Relaxed structures from a DFT study of these cases:
- C on Ga's site with added H near the interface of SiO2 on the polar faces of GaN
- C on Ga's site near the interface of SiO2 on the polar faces of GaN

They can include metastable forms and reference structures, such as a clean host or a free molecule. Learned potentials proposed many of the starting structures, and made any amorphous part.

A periodic cell (CGa78H6N75O73Si33, charge +4, net moment 1 μB), relaxed in r2SCAN:
266
Lattice="11.4786 0 0 -0.4415 11.4701 0 0.483 -0.349 25.1699" pbc="T T T"
N 2.296 8.852 0.4
N 8.471 7.216 0.52
N 4.587 11.131 0.571
N 9.392 4.196 0.705
N 3.235 5.737 0.713
N 0.124 6.478 0.69
N 5.405 8.03 0.667
N 1.867 0.458 0.829
N 1.009 3.468 0.841
N 6.278 4.953 0.771
N 10.697 9.564 0.823
N 7.715 10.368 0.841
N 10.302 1.192 0.893
N 7.196 1.956 0.863
N 4.107 2.736 0.901
Ga 1.874 7.071 1.225
Ga 10.271 7.739 1.235
Ga 4.052 9.373 1.168
Ga 6.753 0.14 1.34
Ga 3.698 0.898 1.295
Ga 8.06 5.456 1.294
Ga 7.203 8.567 1.298
Ga 1.015 10.091 1.295
Ga 8.979 2.441 1.424
Ga 2.756 3.993 1.417
Ga 11.136 4.746 1.354
Ga 4.986 6.24 1.382
Ga 0.55 1.705 1.482
Ga 5.875 3.213 1.458
Ga 9.451 10.898 1.478
N 1.887 7.056 3.226
N 10.253 7.783 3.24
N 4.067 9.347 3.18
N 6.743 0.146 3.316
N 3.662 0.917 3.292
N 11.149 4.732 3.322
N 8.07 5.502 3.272
N 4.976 6.27 3.327
N 7.188 8.55 3.274
N 1.006 10.084 3.265
N 0.573 1.687 3.413
N 8.947 2.448 3.387
N 5.861 3.208 3.393
N 2.761 3.984 3.355
N 9.412 10.856 3.413
Ga 5.388 8.092 3.824
Ga 1.904 0.389 3.941
Ga 6.324 4.994 3.935
Ga 3.183 5.776 3.902
Ga 0.115 6.529 3.891
Ga 8.517 7.268 3.902
Ga 2.324 8.829 3.887
Ga 10.736 9.552 3.931
Ga 7.628 10.351 3.917
Ga 4.529 11.116 3.902
Ga 10.284 1.179 4.013
Ga 7.183 1.921 3.982
Ga 4.081 2.691 3.973
Ga 0.995 3.476 3.985
Ga 9.387 4.238 3.961
N 5.389 8.087 5.832
N 1.89 0.387 5.91
N 7.163 1.931 5.939
N 4.075 2.711 5.942
N 0.999 3.468 5.929
N 9.371 4.245 5.923
N 6.307 5.012 5.923
N 3.206 5.773 5.889
N 0.115 6.527 5.883
N 8.495 7.274 5.904
N 2.317 8.834 5.858
N 10.73 9.561 5.901
N 7.617 10.341 5.923
N 4.535 11.125 5.877
N 10.278 1.163 5.975
Ga 4.97 6.292 6.316
Ga 7.167 8.557 6.335
Ga 6.729 0.148 6.543
Ga 3.639 0.91 6.542
Ga 8.935 2.449 6.533
Ga 5.847 3.22 6.544
Ga 2.746 3.993 6.547
Ga 11.151 4.731 6.528
Ga 1.886 7.059 6.486
Ga 10.268 7.8 6.527
Ga 4.067 9.358 6.474
Ga 9.408 10.823 6.534
Ga 0.591 1.675 6.556
Ga 8.064 5.497 6.586
Ga 0.998 10.094 6.565
N 1.932 7.059 8.429
N 3.924 9.512 8.408
N 6.745 0.133 8.52
N 3.634 0.927 8.506
N 0.607 1.669 8.523
N 8.918 2.434 8.47
N 5.839 3.255 8.508
N 2.745 4.044 8.503
N 11.155 4.711 8.481
N 10.235 7.799 8.497
N 9.392 10.771 8.499
N 8.056 5.475 8.573
N 5.214 6.549 8.56
C 5.996 7.504 8.625
N 6.921 8.324 8.557
N 0.983 10.097 8.56
Ga 10.277 1.164 9.027
Ga 0.149 6.513 9.018
Ga 4.049 2.739 9.098
Ga 1.903 0.401 9.247
Ga 7.167 1.952 9.152
Ga 0.976 3.449 9.211
Ga 9.417 4.172 9.153
Ga 2.297 8.803 9.174
Ga 10.729 9.537 9.249
Ga 4.533 11.176 9.172
Ga 3.073 5.775 9.259
Ga 8.621 7.156 9.297
Ga 7.669 10.491 9.259
Ga 6.389 4.879 9.351
N 10.235 1.162 10.9
N 0.245 6.519 10.88
N 3.996 2.752 10.974
N 7.129 1.94 11.095
N 9.371 4.196 11.088
N 3.263 5.768 11.122
N 2.399 8.787 11.098
N 7.735 10.339 11.144
N 4.539 11.141 11.129
N 0.91 3.423 11.232
N 8.52 7.261 11.208
N 1.933 0.404 11.296
N 6.233 4.934 11.294
N 10.792 9.472 11.274
Ga 11.12 4.841 11.649
Ga 4.114 9.36 11.608
Ga 0.43 1.558 11.75
Ga 8.934 2.401 11.694
N 5.484 8.057 11.739
Ga 9.556 10.902 11.738
Ga 6.793 0.156 11.762
Ga 3.745 1.044 11.793
Ga 5.722 3.08 11.796
Ga 2.724 3.976 11.831
Ga 8.044 5.428 11.833
Ga 1.908 7.008 11.826
Ga 10.383 7.584 11.752
Ga 1.101 10.037 11.934
Ga 7.336 8.614 12.009
Ga 4.919 6.199 12.067
O 10.619 6.076 13.068
O 10.964 0.334 13.206
O 4.897 2.012 13.229
H 1.712 6.879 13.328
O 8.921 1.966 13.441
H 2.786 3.995 13.35
O 6.206 11.196 13.463
O 8.189 5.325 13.602
O 1.517 9.734 13.644
O 7.578 8.937 13.769
O 4.839 6.305 13.875
Si 9.829 0.943 14.3
Si 9.617 5.591 14.296
Si 7.116 10.336 14.484
O 8.506 11.15 14.802
Si 4.976 2.413 14.854
O 6.075 3.625 14.88
O 10.18 4.235 14.925
O 3.194 8.065 14.892
Si 2.406 9.481 14.96
O 3.567 10.628 14.951
Si 3.941 6.666 15.2
O 3.521 2.907 15.341
O 2.831 5.478 15.341
O 9.649 6.824 15.327
O 10.609 1.695 15.48
O 5.459 1.173 15.75
O 1.002 3.506 15.689
O 6.106 10.204 15.747
Si 10.916 3.221 15.956
Si 2.508 4.014 15.966
O 7.387 5.833 16.048
Si 4.743 11.058 15.999
Si 6.787 4.309 16.188
O 1.518 9.552 16.284
Si 8.525 6.939 16.483
O 4.791 6.801 16.593
O 7.914 3.285 16.714
O 8.166 8.511 16.669
O 10.471 9.851 16.84
O 5.616 4.444 17.304
O 10.359 3.382 17.475
O 2.64 4.118 17.543
Si 0.463 9.56 17.488
Si 9.001 9.64 17.503
O 4.207 10.788 17.493
O 8.085 10.961 17.684
Si 5.283 5.927 17.902
O 9.125 6.472 17.909
Si 8.833 3.198 18.062
O 0.504 8.128 18.258
O 0.876 10.741 18.529
O 6.615 6.414 18.723
O 8.607 1.805 18.826
Si 2.744 4.889 18.944
Si 4.857 -0.141 19.008
Si 7.99 0.324 18.987
O 4.074 5.819 18.959
O 9.36 9.181 19.021
O 6.393 0.336 19.115
O 8.361 4.346 19.112
Si 8.148 5.953 19.098
O 3.94 1.185 19.234
O 1.464 5.827 19.228
Si 0.98 7.325 19.581
Si 1.13 -0.138 20.027
O 2.874 3.677 19.985
O 4.027 10.115 20.041
O 1.513 1.431 20.127
Si 2.995 2.094 20.191
O 2.232 8.121 20.234
O 8.095 11.066 20.339
Si 9.38 10.094 20.367
O 8.605 6.585 20.51
O 10.655 11.075 20.504
O 11.232 7.182 20.651
Si 2.839 9.444 20.927
O 1.681 10.57 21.062
Si 9.774 7.38 21.297
O 9.412 8.948 21.499
O 3.694 2.067 21.655
O 5.494 0.107 22.275
O 3.222 9.014 22.476
Si 4.658 1.399 22.693
O 9.729 6.787 22.85
O 5.866 2.295 23.387
O 5.693 8.945 23.367
O 11.134 4.509 23.531
O 1.16 7.577 23.456
O 4.972 4.339 23.573
O 8.469 4.502 23.604
O 2.364 4.95 23.566
O 1.095 1.194 23.723
O 9.716 2.211 23.655
O 6.989 6.508 23.667
O 4.348 6.803 23.729
Si 2.242 8.703 23.742
O 7.771 -0.252 23.815
O 9.898 10.623 23.821
Ga 5.591 10.684 23.759
O 3.688 0.841 23.901
Ga 0.797 5.848 23.883
Si 8.583 7.042 23.945
O 8.238 8.607 23.855
O 1.487 10.146 23.888
Si 9.838 3.752 24.048
Ga 6.722 4.463 23.987
Ga 10.827 0.876 24.07
Si 3.797 5.316 24.093
Si 5.737 7.559 24.066
Si 2.236 0.22 24.236
Si 8.431 10.154 24.231
H 7.707 1.579 25.008
H 1.491 3.069 24.986
H 11.126 9.343 24.976
H 4.661 2.432 25.056

A periodic cell (CGa78H6N75O73Si33, charge +4, net moment 1 μB), relaxed in r2SCAN:
266
Lattice="11.4786 0 0 -0.4415 11.4701 0 0.483 -0.349 25.1699" pbc="T T T"
N 2.309 8.85 0.408
N 8.483 7.218 0.515
N 4.599 11.129 0.581
N 9.401 4.197 0.702
N 3.246 5.735 0.717
N 0.135 6.477 0.692
N 5.416 8.029 0.67
N 1.881 0.457 0.837
N 1.02 3.468 0.844
N 6.289 4.953 0.772
N 10.71 9.566 0.822
N 7.727 10.373 0.837
N 10.313 1.194 0.892
N 7.206 1.956 0.866
N 4.119 2.733 0.909
Ga 1.885 7.068 1.226
Ga 10.282 7.74 1.236
Ga 4.067 9.369 1.176
Ga 6.767 0.141 1.346
Ga 3.711 0.896 1.303
Ga 8.07 5.459 1.295
Ga 7.22 8.571 1.293
Ga 1.028 10.089 1.299
Ga 8.99 2.443 1.424
Ga 2.767 3.992 1.421
Ga 11.145 4.745 1.355
Ga 4.998 6.24 1.385
Ga 0.56 1.706 1.484
Ga 5.887 3.214 1.461
Ga 9.463 10.9 1.478
N 1.897 7.053 3.23
N 10.266 7.786 3.236
N 4.089 9.338 3.204
N 6.756 0.146 3.321
N 3.678 0.912 3.307
N 11.157 4.731 3.321
N 8.079 5.508 3.269
N 4.988 6.269 3.329
N 7.212 8.555 3.255
N 1.024 10.081 3.274
N 0.587 1.686 3.414
N 8.957 2.451 3.387
N 5.87 3.208 3.397
N 2.772 3.981 3.36
N 9.429 10.859 3.409
Ga 5.438 8.082 3.827
Ga 1.914 0.389 3.945
Ga 6.337 4.994 3.936
Ga 3.194 5.774 3.904
Ga 0.119 6.529 3.889
Ga 8.527 7.278 3.913
Ga 2.335 8.82 3.882
Ga 10.745 9.552 3.933
Ga 7.647 10.346 3.93
Ga 4.55 11.115 3.9
Ga 10.294 1.181 4.013
Ga 7.195 1.923 3.986
Ga 4.093 2.691 3.979
Ga 1.002 3.476 3.985
Ga 9.391 4.245 3.961
N 5.454 8.074 5.832
N 1.904 0.386 5.918
N 7.167 1.936 5.943
N 1.002 3.469 5.929
N 9.368 4.256 5.923
N 6.312 5.011 5.925
N 3.214 5.77 5.888
N 0.123 6.526 5.879
N 8.514 7.284 5.883
N 2.341 8.823 5.887
N 10.752 9.566 5.902
N 7.641 10.355 5.898
N 4.553 11.107 5.919
N 10.29 1.178 5.972
N 4.084 2.7 5.953
Ga 4.984 6.289 6.314
Ga 4.113 9.322 6.335
Ga 6.769 0.146 6.548
Ga 3.648 0.902 6.547
Ga 8.941 2.461 6.531
Ga 2.749 3.988 6.543
Ga 11.148 4.732 6.525
Ga 1.882 7.036 6.494
Ga 10.273 7.802 6.53
Ga 7.219 8.576 6.492
Ga 9.422 10.836 6.534
Ga 0.598 1.678 6.561
Ga 5.856 3.226 6.553
Ga 8.066 5.528 6.582
Ga 1.012 10.096 6.565
N 1.891 7.026 8.44
N 7.411 8.644 8.434
N 6.766 0.151 8.525
N 3.657 0.875 8.516
N 0.623 1.662 8.528
N 8.915 2.461 8.468
N 5.827 3.29 8.518
N 2.719 4.009 8.499
N 11.132 4.704 8.479
N 4.942 6.599 8.549
N 10.252 7.806 8.496
N 9.444 10.826 8.496
N 8.011 5.532 8.564
C 4.697 7.81 8.616
N 4.26 8.965 8.553
N 1.035 10.091 8.56
Ga 10.277 1.188 9.03
Ga 0.099 6.5 9.023
Ga 4.046 2.739 9.098
Ga 9.374 4.217 9.146
Ga 7.178 1.981 9.153
Ga 0.951 3.442 9.217
Ga 8.513 7.282 9.246
Ga 2.173 8.73 9.237
Ga 10.727 9.552 9.228
Ga 7.692 10.391 9.215
Ga 4.613 11.296 9.241
Ga 1.909 0.4 9.271
Ga 6.361 4.947 9.344
Ga 3.035 5.724 9.268
N 10.231 1.192 10.902
N 0.234 6.527 10.883
N 3.983 2.753 10.972
N 7.116 1.956 11.096
N 9.348 4.218 11.079
N 3.232 5.762 11.138
N 2.39 8.795 11.116
N 7.743 10.367 11.146
N 4.538 11.141 11.14
N 0.893 3.433 11.237
N 8.503 7.281 11.197
N 1.931 0.413 11.312
N 6.21 4.962 11.283
N 10.789 9.489 11.259
Ga 11.098 4.85 11.648
Ga 4.11 9.364 11.631
Ga 8.926 2.425 11.69
Ga 10.355 7.594 11.724
N 5.475 8.065 11.749
Ga 9.545 10.922 11.717
Ga 6.829 0.167 11.771
Ga 3.737 1.059 11.825
Ga 0.418 1.57 11.762
Ga 5.711 3.098 11.783
Ga 2.704 3.974 11.842
Ga 8.03 5.466 11.818
Ga 1.884 6.996 11.846
Ga 7.339 8.636 11.998
Ga 1.077 10.051 11.95
Ga 4.899 6.208 12.075
O 10.599 6.079 13.063
O 10.959 0.345 13.201
O 4.878 2.016 13.228
H 1.692 6.906 13.35
O 8.9 1.961 13.431
H 2.768 3.954 13.36
O 6.17 11.195 13.464
O 8.17 5.319 13.589
O 1.512 9.74 13.65
O 7.53 8.929 13.773
O 4.816 6.295 13.881
Si 9.814 0.943 14.29
Si 9.595 5.591 14.285
Si 7.091 10.337 14.481
O 8.49 11.145 14.781
Si 4.958 2.419 14.856
O 6.058 3.628 14.874
O 10.161 4.236 14.918
O 3.184 8.067 14.893
Si 2.399 9.484 14.967
O 3.559 10.632 14.95
Si 3.923 6.664 15.205
O 3.503 2.91 15.342
O 9.629 6.823 15.317
O 2.806 5.481 15.35
O 10.585 1.696 15.476
O 0.984 3.504 15.688
O 5.443 1.181 15.752
O 6.095 10.216 15.756
Si 10.896 3.222 15.95
Si 2.488 4.014 15.97
O 7.367 5.838 16.042
Si 4.73 11.065 16.002
Si 6.771 4.313 16.182
O 1.513 9.558 16.29
Si 8.508 6.941 16.476
O 4.772 6.801 16.598
O 7.898 3.29 16.708
O 8.155 8.514 16.666
O 10.464 9.851 16.837
O 5.602 4.444 17.3
O 10.342 3.385 17.471
O 2.623 4.108 17.548
Si 0.454 9.562 17.49
Si 8.994 9.641 17.498
O 4.187 10.794 17.494
O 8.08 10.964 17.679
Si 5.268 5.925 17.904
O 9.108 6.472 17.901
Si 8.817 3.201 18.057
O 0.497 8.128 18.256
O 0.865 10.741 18.534
O 6.601 6.414 18.723
O 8.591 1.808 18.821
Si 2.73 4.883 18.947
Si 4.846 -0.139 19.008
Si 7.981 0.324 18.981
O 4.061 5.811 18.962
O 9.353 9.184 19.018
O 6.384 0.333 19.109
O 8.346 4.348 19.108
Si 8.135 5.955 19.094
O 3.933 1.187 19.241
O 1.452 5.824 19.227
Si 0.974 7.325 19.579
Si 1.122 -0.142 20.034
O 2.859 3.675 19.993
O 4.019 10.115 20.041
O 1.508 1.426 20.141
Si 2.988 2.093 20.201
O 2.229 8.117 20.23
O 8.086 11.068 20.334
Si 9.37 10.096 20.364
O 8.597 6.585 20.504
O 10.646 11.074 20.51
O 11.225 7.187 20.648
Si 2.834 9.438 20.927
O 1.672 10.56 21.066
Si 9.766 7.381 21.291
O 9.398 8.948 21.495
O 3.695 2.067 21.661
O 5.498 0.106 22.277
O 3.226 9.008 22.472
Si 4.665 1.399 22.696
O 9.728 6.787 22.843
O 5.875 2.295 23.386
O 5.694 8.946 23.373
O 11.14 4.514 23.528
O 1.168 7.577 23.463
O 4.981 4.338 23.576
O 8.475 4.497 23.6
O 2.373 4.948 23.57
O 1.109 1.192 23.729
O 9.73 2.211 23.652
O 6.996 6.509 23.669
O 4.355 6.803 23.734
Si 2.254 8.701 23.745
O 7.779 -0.249 23.811
O 9.908 10.625 23.816
Ga 5.6 10.686 23.763
O 3.7 0.842 23.91
Ga 0.806 5.846 23.886
Si 8.59 7.046 23.944
O 8.243 8.611 23.854
O 1.504 10.146 23.895
Si 9.847 3.753 24.046
Ga 6.731 4.462 23.989
Ga 10.839 0.877 24.07
Si 3.806 5.314 24.097
Si 5.744 7.559 24.07
Si 2.25 0.219 24.244
Si 8.44 10.159 24.229
H 7.716 1.579 25.009
H 1.504 3.068 24.989
H 11.142 9.345 24.976
H 4.67 2.426 25.063

A periodic cell (CGa78H6N75O73Si33, charge +4, net moment 1 μB), relaxed in r2SCAN:
266
Lattice="11.4786 0 0 -0.4415 11.4701 0 0.483 -0.349 25.1699" pbc="T T T"
N 2.303 8.843 0.408
N 8.475 7.208 0.519
N 4.591 11.119 0.58
N 9.394 4.188 0.7
N 3.236 5.724 0.705
N 0.128 6.469 0.69
N 5.41 8.02 0.666
N 1.874 0.448 0.836
N 1.011 3.459 0.84
N 6.282 4.939 0.759
N 10.704 9.556 0.828
N 7.72 10.358 0.847
N 10.307 1.183 0.894
N 7.2 1.946 0.863
N 4.11 2.723 0.904
Ga 1.88 7.058 1.228
Ga 10.276 7.729 1.236
Ga 4.06 9.359 1.176
Ga 6.76 0.132 1.341
Ga 3.704 0.887 1.303
Ga 8.06 5.446 1.292
Ga 7.208 8.556 1.3
Ga 1.022 10.08 1.3
Ga 8.984 2.435 1.423
Ga 2.759 3.983 1.416
Ga 11.138 4.737 1.354
Ga 4.989 6.224 1.372
Ga 0.554 1.697 1.484
Ga 5.878 3.204 1.456
Ga 9.458 10.89 1.48
N 1.893 7.044 3.229
N 10.259 7.776 3.242
N 4.083 9.327 3.205
N 6.75 0.139 3.319
N 3.67 0.901 3.303
N 11.15 4.725 3.321
N 8.069 5.496 3.266
N 4.977 6.248 3.304
N 7.193 8.54 3.276
N 1.016 10.072 3.276
N 0.579 1.676 3.414
N 8.953 2.442 3.384
N 5.862 3.196 3.388
N 2.764 3.97 3.351
N 9.421 10.849 3.417
Ga 5.404 8.042 3.828
Ga 1.908 0.38 3.945
Ga 6.318 4.986 3.945
Ga 3.196 5.761 3.915
Ga 0.119 6.519 3.893
Ga 8.522 7.257 3.9
Ga 2.329 8.81 3.883
Ga 10.74 9.542 3.936
Ga 7.636 10.344 3.916
Ga 4.543 11.107 3.898
Ga 10.288 1.175 4.014
Ga 7.187 1.92 3.98
Ga 4.085 2.684 3.975
Ga 0.998 3.469 3.984
Ga 9.385 4.236 3.96
N 5.411 8.025 5.839
N 1.896 0.376 5.918
N 7.171 1.925 5.933
N 4.076 2.692 5.944
N 0.99 3.459 5.925
N 9.366 4.251 5.92
N 6.306 4.993 5.9
N 3.203 5.754 5.869
N 0.115 6.527 5.887
N 8.502 7.271 5.904
N 2.337 8.821 5.894
N 10.745 9.556 5.91
N 7.627 10.338 5.918
N 4.552 11.102 5.911
N 10.282 1.163 5.975
Ga 7.178 8.548 6.323
Ga 4.107 9.314 6.333
Ga 3.642 0.899 6.542
Ga 8.938 2.457 6.529
Ga 5.852 3.216 6.546
Ga 2.74 3.985 6.546
Ga 11.145 4.727 6.525
Ga 4.963 6.24 6.488
Ga 1.894 7.023 6.49
Ga 10.267 7.796 6.536
Ga 9.419 10.826 6.532
Ga 6.758 0.155 6.551
Ga 0.594 1.672 6.56
Ga 8.041 5.497 6.58
Ga 1.009 10.088 6.571
N 4.908 6.039 8.428
N 1.918 7.039 8.432
N 6.781 0.181 8.531
N 3.646 0.877 8.508
N 0.618 1.658 8.527
N 8.927 2.464 8.467
N 5.836 3.233 8.505
N 2.699 3.996 8.5
N 11.133 4.715 8.478
N 10.199 7.814 8.507
N 9.43 10.806 8.498
N 8.006 5.522 8.561
N 6.884 8.611 8.563
C 5.666 8.821 8.627
N 4.5 9.221 8.564
N 1.034 10.079 8.569
Ga 10.287 1.196 9.031
Ga 0.122 6.505 9.016
Ga 4.04 2.739 9.083
Ga 9.377 4.219 9.146
Ga 7.183 2.004 9.159
Ga 0.961 3.452 9.211
Ga 3.17 5.751 9.217
Ga 2.174 8.713 9.249
Ga 10.726 9.546 9.249
Ga 4.601 11.303 9.233
Ga 1.909 0.401 9.27
Ga 6.268 4.975 9.289
Ga 8.549 7.191 9.292
Ga 7.718 10.531 9.268
N 10.23 1.185 10.904
N 0.227 6.542 10.876
N 3.986 2.758 10.963
N 7.125 1.962 11.102
N 9.35 4.225 11.08
N 3.224 5.771 11.13
N 2.406 8.808 11.111
N 4.541 11.16 11.146
N 0.888 3.439 11.232
N 8.493 7.289 11.201
N 7.741 10.37 11.161
N 1.931 0.421 11.31
N 6.208 4.956 11.277
N 10.791 9.492 11.274
Ga 11.099 4.86 11.641
Ga 4.12 9.378 11.632
Ga 8.93 2.431 11.693
Ga 10.36 7.599 11.741
Ga 9.555 10.926 11.746
Ga 6.812 0.189 11.788
Ga 3.74 1.073 11.823
Ga 0.422 1.583 11.754
Ga 5.713 3.114 11.771
Ga 2.707 3.989 11.822
Ga 8.006 5.446 11.817
Ga 1.893 6.992 11.835
N 5.474 8.071 11.753
Ga 1.089 10.061 11.949
Ga 7.324 8.636 12.022
Ga 4.893 6.203 12.053
O 10.601 6.098 13.059
O 10.962 0.351 13.211
O 4.889 2.024 13.226
H 2.762 3.942 13.343
H 1.668 6.957 13.337
O 8.909 1.973 13.436
O 6.183 11.183 13.472
O 8.172 5.348 13.589
O 1.536 9.759 13.646
O 7.583 8.946 13.781
O 4.831 6.338 13.867
Si 9.822 0.96 14.3
Si 9.598 5.609 14.284
Si 7.113 10.341 14.495
O 8.498 11.168 14.803
Si 4.969 2.425 14.853
O 6.064 3.64 14.879
O 10.166 4.251 14.91
O 3.183 8.077 14.91
Si 2.409 9.499 14.972
O 3.574 10.64 14.961
Si 3.938 6.68 15.2
O 3.514 2.911 15.346
O 2.836 5.484 15.332
O 9.639 6.836 15.323
O 10.601 1.716 15.478
O 5.462 1.188 15.748
O 0.993 3.528 15.681
O 6.11 10.216 15.763
Si 10.907 3.244 15.947
Si 2.503 4.025 15.963
O 7.383 5.841 16.049
Si 4.748 11.073 16.007
Si 6.781 4.318 16.187
O 1.512 9.581 16.288
Si 8.521 6.949 16.484
O 4.789 6.809 16.594
O 7.906 3.292 16.711
O 8.163 8.521 16.676
O 10.468 9.864 16.846
O 5.613 4.452 17.307
O 10.351 3.406 17.467
O 2.629 4.132 17.541
Si 0.46 9.575 17.494
Si 8.999 9.649 17.51
O 4.209 10.806 17.501
O 8.082 10.969 17.691
Si 5.279 5.935 17.903
O 9.121 6.481 17.908
Si 8.828 3.21 18.058
O 0.506 8.138 18.256
O 0.871 10.75 18.542
O 6.611 6.424 18.724
O 8.611 1.817 18.823
Si 2.739 4.897 18.945
Si 4.859 -0.129 19.017
Si 7.992 0.336 18.992
O 4.069 5.827 18.96
O 9.362 9.193 19.028
O 6.394 0.351 19.126
O 8.353 4.355 19.108
Si 8.143 5.963 19.097
O 3.939 1.193 19.244
O 1.461 5.836 19.233
Si 0.979 7.336 19.581
Si 1.131 -0.131 20.042
O 2.872 3.684 19.985
O 4.031 10.123 20.046
O 1.514 1.438 20.144
Si 2.995 2.103 20.202
O 2.231 8.132 20.232
O 8.099 11.081 20.345
Si 9.38 10.103 20.376
O 8.603 6.591 20.51
O 10.658 11.078 20.524
O 11.229 7.198 20.65
Si 2.843 9.449 20.931
O 1.687 10.577 21.073
Si 9.771 7.387 21.297
O 9.402 8.954 21.504
O 3.702 2.078 21.663
O 5.501 0.11 22.281
O 3.227 9.012 22.477
Si 4.664 1.401 22.699
O 9.73 6.787 22.848
O 5.87 2.299 23.396
O 5.695 8.938 23.367
O 11.137 4.505 23.527
O 1.168 7.57 23.46
O 4.976 4.34 23.558
O 8.473 4.492 23.595
O 2.366 4.944 23.555
O 1.101 1.184 23.728
O 9.723 2.203 23.651
O 6.992 6.5 23.666
O 4.35 6.799 23.729
Si 2.251 8.695 23.745
O 7.774 -0.26 23.822
O 9.902 10.614 23.825
Ga 5.593 10.677 23.761
O 3.693 0.835 23.904
Ga 0.801 5.84 23.883
Si 8.585 7.034 23.945
O 8.237 8.6 23.859
O 1.495 10.137 23.895
Si 9.842 3.745 24.044
Ga 6.726 4.445 23.979
Ga 10.831 0.867 24.072
Si 3.798 5.31 24.086
Si 5.741 7.551 24.065
Si 2.243 0.212 24.242
Si 8.434 10.146 24.236
H 7.712 1.568 25.007
H 1.491 3.058 24.985
H 11.135 9.335 24.981
H 4.661 2.415 25.058
